DFT results

| formula | system | theory | remark | ¹⁷⁷Hf isotropic hyperfine parameter a_iso [MHz] | dipolar ¹⁷⁷Hf hyperfine coupling constant T (A∥ = a_iso + 2T) [MHz] |
|---|---|---|---|---|---|
| monoclinic hafnium(IV) oxide | Co substitutional on Hf, charge +1, spin 1, about C1 symmetry, nucleus: Hf with 7 O at 2.03 to 2.24 Å, 3.11 Å from the atom with the most spin | DFT-HSE06 | hardly checked against measurements for such a metal; a lower, rearranged state exists; the ground state is unsure; the isotropic part lacks core polarization | 6.25 | 0.54 |